Calculations on the gas-phase conversion of CrO2Cl2 to CrO2(SiH3)Cl via silylation by SiH4 with release of HCl with PBE0-D3(BJ)//ωB97X-D3(BJ) (remark: not checked against measurements; a lower saddle may exist) yield an activation enthalpy at 298 K (from separated reactants, singlet path) of 142.5 kJ/mol. Calculations on the gas-phase reaction WCp2H2 + H2O → WCp2H(OH) + H2 with transition-state theory on ωB97M(2)//PBE0-D3(BJ) (remark: not checked against measurements; the barrier from the reactants' complex may be much higher) yield a log10 of the rate per molecule in s⁻¹ under 100 Pa of the co-reactant (200 °C) of -21.2, a log10 of the rate per molecule in s⁻¹ under 100 Pa of the co-reactant (300 °C) of -17.0 and a log10 of the rate per molecule in s⁻¹ under 100 Pa of the co-reactant (400 °C) of -14.0. Calculations on CH2CH adsorbed on the Al(CH3)-precovered (6.4 nm⁻²), Al/Ni-terminated NiAl(110) surface (0.94 nm² cell) with rev-vdW-DF2 (remark: the layer rearranges into a higher form than its reference, and a lower one may exist) yield a shortest bond from adsorbate C to surface Al of 2.02 Å, a shortest bond from adsorbate C to surface Ni of 2.06 Å, a C-H bond length within the adsorbate of 1.10 Å and a C-C bond length within the adsorbate of 1.40 Å. With HSE06 ΔSCF on r2SCAN+rVV10 geometries, we obtain for a C atom (in C12H15Hf; bonded to H, 2 C and Hf; one of 8 alike) of the adsorbed product of the step O-Hf(MeCp)2(OMe)* → O-HfH(MeCp)2* + H2C=O (earlier: Hf(MeCp)2Me(OMe) binds at O-H and loses Me as CH4) on SiO2(101) (α-cristobalite, single SiOH: 4.9 nm⁻²) (coverage 0.61 per nm²) (remark: its lab check passed, but had no case like this; the product may have lower forms) a core-level C 1s binding energy (from the vacuum level of the adsorbate-free surface, calibrated to one measured line) of 290.29 eV. With DFT (PBEsol), we obtain for a 6-atom Pt cluster on bare β-Mo2N(001) (unreacted with the surface) (remark: the same calculation in r2SCAN+rVV10 missed its lab check) an energy of the heaped or upright form less the flat-lying form of 0.56 eV. Calculations on Ca-doped, O-deficient anatase TiO2 (1 Ca_Ti + 1 V_O in 8 f.u.) (lowest arrangement found, stress-free, space group Cm) with r2SCAN+rVV10 (remark: not checked against measurements; the anatase cell is probably only metastable) yield a share of O in the valence band edge of 0.93, a share of Ti in the valence band edge of 0.07 and a share of Ti in the conduction band edge of 0.96. Calculations on the adsorbed product of the step WF5* → WF4* + F* (earlier: WF6 dissociates at its bond to F) on clean (111) surface of iridium (coverage 0.98 per nm²) with r2SCAN on r2SCAN+rVV10 geometries (remark: the product may have lower forms) yield a work function with the adsorbate of 6.26 eV. Calculations on anatase-type TiO2 with Hf occupying 1 of the Ti sites in 8 formula units ((001) film at +2% biaxial strain, space group P2, the ideal anatase cell's axes a ≤ b, single domain at 0 K and fixed strain) with DFT (PBEsol) (remark: the same calculation in r2SCAN+rVV10 missed its lab check; the cell is polar, so this may be a frozen ferroelectric's response) yield a permittivity between fields of ±1 MV/cm (normal to the film) of 34.7, a polarization induced by 1 MV/cm (normal to the film) of 2.98 μC/cm² and an energy density stored at 1 MV/cm (normal to the film) of 1.50 J/cm³.